| formula | symmetry | case | method | remark | result |
|---|---|---|---|---|---|
| γ-lithium orthothiophosphate (110) surface | - | terminated by Li over S, Li and S, from the bulk band edges | HSE06 hybrid DFT | - | electron affinity 2.57 eV |
| BaCaSn (100) surface | Pnma | terminated by Ba over Ca | r2SCAN meta-GGA | - | surface energy 0.57 J/m2 |
| hexagonal lanthana | - | Ge–O defect pair (Ge_La–O_i) | HSE06 hybrid DFT | some electrons of Ge_La–O_i(-5) may be the host's own; the host may rearrange around Ge_La–O_i(-5); shallow levels aren't counted | lowest stable charge -5 e |
| beta-Si3N4 | P63/m | Hf on Si's site | r2SCAN meta-GGA | some electrons of Hf_Si(-2) may be the host's own | transition level above valence band (-1/-2) 4.46 eV |
| ordered Cs0.75Na0.25Pb (010) surface | Cmcm | terminated by Cs over 2 Pb, from the bulk band edges | r2SCAN meta-GGA | - | electron affinity 1.53 eV |
| LiPu3Br8 | R-3m | - | r2SCAN+rVV10 | - | volume 32.4 Å³/atom |
| MnTe2O5 | Pbcn | - | r2SCAN+U | - | nearest neighbours (Te–O) 1.86 Å; nearest neighbours (Mn–O) 2.16 Å |
| Ba2MgC6O6N6 | R-3 | Mg on Ba's site, in equilibrium with the phases into which the crystal would decompose | r2SCAN with HSE06 band edges | - | formation energy with Fermi level in mid gap 2.46 eV |
| palladium(II) selenide | P42/mbc | - | r2SCAN with HSE06 band edges | only lower bounds | p type limit above valence band -0.64 eV; n type limit below conduction band -0.82 eV |
| InGaZnO4 | P2/m | Mg on Zn's site next to a vacancy of Zn, an ordered alloy | r2SCAN meta-GGA | the host may rearrange around Mg_Zn–v_Zn(+1); a lower state of Mg_Zn–v_Zn(+1) may be missing; the host may rearrange around v_Zn(+1); a lower state of v_Zn(+1) may be missing | binding energy (positive if they attract) (Mg_Zn(0) + v_Zn(+1) → Mg_Zn–v_Zn(+1)) 0.06 eV |
| C7H14N2O4 | P-1 | F at the O position (FO), site 2i at 0.37 0.53 0.31, in equilibrium with the phases into which the crystal would decompose | r2SCAN+rVV10 with HSE06 band edges | - | formation energy with Fermi level at valence band top (charge +1) -1.97 eV; formation energy with Fermi level at valence band top (charge 0) 1.63 eV; formation energy with Fermi level at valence band top (charge -1) 6.19 eV |
| La3Mo4O16F | P-1 | small electron polaron | r2SCAN meta-GGA | - | trapping energy 1.06 eV; level below conduction band 2.41 eV; distortion energy 1.35 eV |
| C11H9CeN2O7 | P-1 | - | r2SCAN+rVV10 | - | layer net moment 1 μB per formula unit; layer thickness between outermost nuclei 11.71 Å; layer spacing in the crystal 8.76 Å; shortest contact between layers 1.70 Å |
| bismuth oxytelluride | I4/mmm | migration of the Bi vacancy, ion charge: 3, path: the easiest that leads in all three directions | r2SCAN on a learned potential's paths | - | migration barrier in all three directions 2.48 eV |
| CuRhSiS4 (101) surface | Imma | terminated by half a plane of Si over Cu | r2SCAN meta-GGA | - | tensile surface stress averaged over directions -0.1 N/m |
| ZnTi(BO3)2 | P21/c | F at the O position (FO), site 4e at 0.06 0.67 0.9 | HSE06 hybrid DFT | further charges may be stable | transition level above valence band (+1/0) 3.40 eV; transition level below conduction band (+1/0) 0.99 eV |